Computed values

| Compound | System | Theory | Remark | Result |
|---|---|---|---|---|
| amorphous 3:1:2 indium-gallium-zinc oxide | O atom (bonded to 2 In and 2 Zn; 2.58 Å from the defect) at an O vacancy holding one H (charge -1; as H on metal; the missing O was bonded to 3 In and 1 Zn; nearest metals In at 1.7 Å, In at 2.1 Å, In at 2.5 Å, In at 2.7 Å and Zn at 3.7 Å) | LAK on r2SCAN geometries | such values missed their lab check; a learned potential made the glass; it may ionize in a larger cell; metals trap two of the electrons, and in HSE06 such forms are almost never as stable as charge +1 | quadrupole coupling C_Q of ¹⁷O -0.87 MHz |
| amorphous ternary oxide containing indium and zinc in a mole ratio of 1 to 3 | O atom (bonded to 2 In and 2 Zn; 2.87 Å from the defect) at an O vacancy (charge 0; the missing O was bonded to 2 In and 2 Zn; nearest metals In at 1.4 Å, Zn at 2.1 Å, In at 2.7 Å, Zn at 3.2 Å and Zn at 3.3 Å) | r2SCAN meta-GGA | such values missed their lab check; a learned potential made the glass; includes a lasting rearrangement of the glass | quadrupole coupling C_Q of ¹⁷O 3.36 MHz; field-gradient asymmetry η 0.20 |
| amorphous InGaZnO4 (cooled at 270 K/ps) | O atom (bonded to 1 In and 2 Ga; 3.21 Å from the defect) at an O vacancy holding one H (charge +1; as H on metal; the missing O was bonded to 2 In, 1 Ga and 1 Zn; nearest metals Ga at 1.8 Å, In at 2.2 Å, In at 2.3 Å, Zn at 2.4 Å and In at 3.6 Å) | r2SCAN meta-GGA | such values missed their lab check; a learned potential made the glass | quadrupole coupling C_Q of ¹⁷O 4.67 MHz; field-gradient asymmetry η 0.59 |
| amorphous ternary oxide containing indium and gallium in a mole ratio of 1 to 1 | O atom (bonded to 2 In and 1 Ga; 3.06 Å from the defect) at an O vacancy (charge +2; the missing O was bonded to 1 In and 2 Ga; nearest metals Ga at 1.8 Å, In at 2.3 Å, Ga at 2.7 Å, Ga at 2.8 Å and In at 3.2 Å) | LAK on r2SCAN geometries | such values missed their lab check; a learned potential made the glass; includes a lasting rearrangement of the glass | quadrupole coupling C_Q of ¹⁷O 4.10 MHz |
| amorphous In-Ga-Zn oxide (In:Ga:Zn = 1:3:2) | O atom (bonded to 2 In, 1 Ga and 1 Zn; 3.35 Å from the defect) at interstitial H (charge -1; as H on metal; nearest metals Zn at 1.6 Å, In at 2.1 Å, Ga at 2.4 Å, Ga at 3.1 Å and Ga at 3.2 Å) | HSE06 on r2SCAN geometries | such values missed their lab check; a learned potential made the glass; usually not the lowest form at this charge; includes a lasting rearrangement of the glass; the sign means little, as η is near 1 | quadrupole coupling C_Q of ¹⁷O 4.04 MHz |
| amorphous 4:2:3 indium-gallium-zinc oxide | O atom (bonded to 3 In; 3.15 Å from the defect) at an O vacancy holding one H (charge -1; as H on metal; the missing O was bonded to 2 In and 1 Zn; nearest metals In at 1.7 Å, In at 2.1 Å, Zn at 2.1 Å, In at 3.4 Å and In at 3.5 Å) | LAK on r2SCAN geometries | such values missed their lab check; a learned potential made the glass; metals trap two of the electrons, and in HSE06 such forms are almost never as stable as charge +1; the sign means little, as η is near 1 | quadrupole coupling C_Q of ¹⁷O 3.14 MHz |
| amorphous 4:1:1 indium-gallium-zinc oxide | O atom (bonded to 3 In and 1 Ga; 3.79 Å from the defect) at an O vacancy (charge +2; the missing O was bonded to 2 In and 2 Ga; nearest metals Ga at 2.2 Å, In at 2.3 Å, In at 2.5 Å, Ga at 2.8 Å and Zn at 3.3 Å) | HSE06 on r2SCAN geometries | such values missed their lab check; a learned potential made the glass; includes a lasting rearrangement of the glass | quadrupole coupling C_Q of ¹⁷O -2.22 MHz |
| amorphous 5:1:6 indium-gallium-zinc oxide | O atom (bonded to 3 In and 1 Zn; 3.15 Å from the defect) at an O vacancy holding one H (charge +1; as H on metal; the missing O was bonded to 1 In and 3 Zn; nearest metals Zn at 1.8 Å, In at 2.1 Å, Zn at 2.4 Å, Zn at 2.4 Å and In at 3.6 Å) | HSE06 on r2SCAN geometries | such values missed their lab check; a learned potential made the glass | quadrupole coupling C_Q of ¹⁷O 2.58 MHz |
| amorphous In-Ga-Zn oxide (In:Ga:Zn = 10:1:1) | O atom (bonded to 3 In and 1 Zn; 3.28 Å from the defect) at interstitial H (charge +1; as a hydroxyl; nearest metals In at 2.5 Å, In at 2.6 Å, In at 2.7 Å, In at 2.9 Å and In at 3.1 Å) | HSE06 on r2SCAN geometries | such values missed their lab check; a learned potential made the glass; includes a lasting rearrangement of the glass | quadrupole coupling C_Q of ¹⁷O 3.30 MHz |
| amorphous In-Zn oxide (In:Zn = 2:1) | O atom (bonded to 2 In and 2 Zn at 2.01 to 2.32 Å), defect-free, quenched sample 1 | r2SCAN with semicore states | such values missed their lab check; a learned potential made the glass | quadrupole coupling C_Q of ¹⁷O 2.63 MHz |
| amorphous 2:1:1 indium-gallium-zinc oxide | O atom (bonded to 2 In and 1 Ga; 3.01 Å from the defect) at an O vacancy (charge 0; the missing O was bonded to 2 In and 2 Zn; nearest metals Zn at 1.6 Å, Zn at 1.9 Å, In at 2.1 Å, In at 2.5 Å and Ga at 3.4 Å) | r2SCAN meta-GGA | such values missed their lab check; a learned potential made the glass | quadrupole coupling C_Q of ¹⁷O 4.65 MHz; field-gradient asymmetry η 0.45 |
| amorphous In2O3 | O atom (bonded to 4 In; 3.31 Å from the defect) at interstitial H (charge +1; as a hydroxyl; nearest metals In at 2.5 Å, In at 2.5 Å, In at 2.6 Å, In at 2.7 Å and In at 2.8 Å) | r2SCAN meta-GGA | such values missed their lab check; a learned potential made the glass | quadrupole coupling C_Q of ¹⁷O -1.69 MHz; field-gradient asymmetry η 0.55 |
| amorphous In-Ga oxide (In:Ga = 3:1) | O atom (bonded to 4 In at 2.16 to 2.28 Å), defect-free, quenched sample 2 | HSE06 on r2SCAN geometries | such values missed their lab check; a learned potential made the glass | quadrupole coupling C_Q of ¹⁷O 1.59 MHz |
| amorphous 2:2:1 indium-gallium-zinc oxide | O atom (bonded to 2 Ga and 1 Zn; 3.49 Å from the defect) at interstitial H (charge -1; as a hydroxyl; nearest metals Ga at 2.4 Å, Zn at 2.6 Å, Zn at 2.6 Å, In at 2.8 Å and Ga at 2.9 Å) | LAK on r2SCAN geometries | such values missed their lab check; a learned potential made the glass; it may ionize in a larger cell; metals trap two of the electrons, and in HSE06 such forms are almost never as stable as charge +1 | quadrupole coupling C_Q of ¹⁷O -4.03 MHz |
| amorphous Ga2O3 | O atom (bonded to 3 Ga; 2.66 Å from the defect) at an O vacancy holding one H (charge -1; as H on metal; the missing O was bonded to 4 Ga; nearest metals Ga at 1.2 Å, Ga at 1.5 Å, Ga at 3.2 Å, Ga at 3.4 Å and Ga at 3.4 Å) | HSE06 on r2SCAN geometries | such values missed their lab check; a learned potential made the glass; metals trap two of the electrons, and in HSE06 such forms are almost never as stable as charge +1 | quadrupole coupling C_Q of ¹⁷O 6.34 MHz |
| amorphous 5:1:3 indium-gallium-zinc oxide | O atom (bonded to 1 In, 2 Ga and 1 Zn at 1.83 to 2.32 Å), no defects, quench #1 | LAK on r2SCAN geometries | such values missed their lab check; a learned potential made the glass | quadrupole coupling C_Q of ¹⁷O 2.78 MHz |
| amorphous In-Ga-Zn oxide (In:Ga:Zn = 1:3:6) | O atom (bonded to 1 In and 3 Zn; 3.28 Å from the defect) at an O vacancy (charge 0; the missing O was bonded to 1 Ga and 3 Zn; nearest metals Zn at 1.4 Å, Zn at 1.6 Å, Zn at 2.0 Å, Ga at 2.5 Å and Zn at 2.9 Å) | LAK on r2SCAN geometries | such values missed their lab check; a learned potential made the glass | quadrupole coupling C_Q of ¹⁷O 1.93 MHz |
| amorphous ternary oxide containing indium and zinc in a mole ratio of 1 to 2 | O atom (bonded to 1 In and 3 Zn at 2.01 to 2.17 Å), no defects, quench #1 | r2SCAN meta-GGA | such values missed their lab check; a learned potential made the glass | quadrupole coupling C_Q of ¹⁷O 3.67 MHz; field-gradient asymmetry η 0.54 |
| amorphous 1:2:1 indium-gallium-zinc oxide | O atom (bonded to 1 Ga and 2 Zn at 1.85 to 1.97 Å), no defects, quench #3 | r2SCAN with semicore states | such values missed their lab check; a learned potential made the glass | quadrupole coupling C_Q of ¹⁷O 5.15 MHz |